{"compound": "Cr3Mg2S8Sc", "space_group": "R-3m", "method": "r2SCAN", "rms displacement at 298 K (Mg, c) [Å]": 0.096, "rms displacement at 298 K (Mg, perpendicular to c) [Å]": 0.094, "rms displacement at 298 K (Sc, c) [Å]": 0.087, "rms displacement at 298 K (Sc, perpendicular to c) [Å]": 0.098, "rms displacement at 298 K (Cr, c) [Å]": 0.082, "rms displacement at 298 K (Cr, perpendicular to c) [Å]": 0.078}